Computed values

compound; symmetry; case; theory; ΔV/V_0 [%]
trigonal Sr3SiSe; P3m1; 4 GPa; DFT-PBE; -13.68